* Mg2SeTe (R3m), (11-20) facet, 19.7 Å thin film: HSE12 CBM depth below vacuum 3.20 eV
* CaAg2Ge2 (I4/mmm): PBEsol computed energy gap 0.00 eV
* BeNaAgSnSe4 (I-4): PBEsol bulk modulus B 47 GPa
* Sc2NS (P63/mmc), neutral N vacancy, 32-atom cell: PBEsol electronic density of states near the Fermi level (within about 0.4 eV) 0.398 states/eV per atom
* Pt2NiCu5 (R3m): PET-OMat-S (machine-learned potential) bulk modulus B 171 GPa
* Mg2Y3 (P4/mmm): MEAM (force field) single-crystal elastic constant C44 29.59 GPa, Voigt-Reuss-Hill Poisson ratio ν_VRH 0.294, isotropic aggregate V_P 4.411 km/s, polycrystalline shear wave velocity 2.380 km/s, θ_D from the mean sound velocity 260.8 K
* ZnGe2O5 (C2/c): rigid-ion Morse (force field) atomic volume 11.3 Å3/atom
* Ca2Pd3Sb4 (I4/mmm), neutral Sb-on-Pd antisite (Sb_Pd) (site 3 of 3), 36-atom supercell: PBEsol electronic density of states near the Fermi level (within about 0.4 eV) 0.406 states/eV per atom
* TaNbW14 (Cmmm), neutral Ta-on-W antisite (Ta_W) (site 2 of 6), 32-atom supercell: HSE06 electronic density of states near the Fermi level (within about 0.4 eV) 0.296 states/eV per atom
* MnV2S6 (C2/m): r2SCAN+D3(BJ) computed energy gap 0.00 eV
* Cs2HfBr5I (I4mm): evGW0@r2SCAN computed energy gap 5.45 eV
* Ga3Al5PAs7 (Pm), neutral Ga interstitial, 32-atom cell, from the pure elements: r²SCAN E_form 3.45 eV
* YGe3 (Cmcm): MACE-MPA-0 (machine-learned potential) atomic volume 21.1 Å3/atom
* Y3PdIn5 (P31m), neutral In vacancy (12-fold site), 27-atom cell, from the pure elements: LDA (remark: doubtful: it includes the strain energy of another functional's geometry) E_form 2.04 eV
* HfTaAg (P4/nmm), (101) facet, 12.8 Å thin film: r2SCAN+D3(BJ) electronic density of states near the Fermi level (within about 0.2 eV) 0.916 states/eV per atom
* Ga2Al2NP3 (R3m), (11-20) facet, 7.3 Å thin film: HSE06 computed energy gap 2.33 eV
* LaRh (P21/m): PBEsol electronic density of states near the Fermi level (within about 0.4 eV) 0.511 states/eV per atom, G_Hill 20.02 GPa, VRH-averaged elastic modulus E 55.68 GPa, Voigt-Reuss-Hill Poisson ratio ν_VRH 0.391, isotropic aggregate V_P 3.547 km/s, polycrystalline shear wave velocity 1.502 km/s
* BeCd3O4 (Pmn21), substitutional In on the Cd site (In_Cd) (site 2 of 2), 1 in every 12 substituted: MS-B86bl (remark: doubtful: it includes the strain energy of another functional's geometry) substitution energy -0.84 eV
* ZrTiNbN3 (I4mm), (110) facet, 6.6 Å thin film: r²SCAN E_surf 1.44 J/m2
* Ta3Mo2 (I4/mmm), substitutional Pb on the Mo site (Pb_Mo), 1 in every 10 substituted: r²SCAN cell length a 3.246 Å, c 16.35 Å, mean distance between the dopant and its 8 nearest neighbours 2.903 Å, per-atom volume change ΔV/V_0 2.014 %
* SrZnO2 (R-3m): EV93 harmonic mean of the directional hole effective masses 1.478 m₀
* Sc3AlO6 (Cmc21), substitutional N on the O site (N_O) (site 2 of 4), 1 in every 24 substituted: SevenNet-l3i5 (machine-learned potential) substitution energy 4.75 eV
* HfNbTi3C5 (I4mm), neutral vacant C site (Va_C) (next to 6 Ti), 50-atom supercell: HSE06 electronic density of states near the Fermi level (within about 0.4 eV) 0.177 states/eV per atom
* Zr2CuSi4 (Cmcm), Hf substituting for Zr (10-fold site), 25% Hf: HSEsol electronic density of states near the Fermi level (within about 0.4 eV) 0.211 states/eV per atom
* Y2Ge5 (Pmmn), (100) facet, 5.8 Å thin film: r²SCAN avg. NN distance r_NN 2.617 Å, vertical distance between the film's topmost and bottommost nuclei 4.217 Å, shortest interatomic distance 2.439 Å
* Sr4O3F2 (C2/m), (010) facet, 5.4 Å thin film: PBEsol CBM depth below vacuum 1.68 eV
* Pd3Pt3CoAl2 (Cm): SOGGA (remark: doubtful: it includes the strain energy of another functional's geometry) ΔH_f -0.52 eV/atom
* SrIrO4 (C2/c), (001) facet, 5.1 Å thin film: r²SCAN work function 5.03 eV
* CuI2O6 (P21), S substituting for O (site 3 of 6), 1 in 24: PBEsol substitution energy 1.98 eV
* Ga8P3As5 (R3m), neutral vacant As site (Va_As) (site 3 of 5), supercell size: 48 atoms, reference: pure elements: r2SCAN+D3(BJ) E_form 3.71 eV
* Ba3Y2MoO9 (P-3m1), neutral Y-on-Ba antisite (Y_Ba) (site 1 of 2), supercell size: 30 atoms, reference: pure elements: PBEsol E_form 1.74 eV
* La2Ni2GeAs (P-6m2), substitutional In on the Ge site (In_Ge), 1 in every 4 substituted: r²SCAN electronic density of states near the Fermi level (within about 0.4 eV) 0.682 states/eV per atom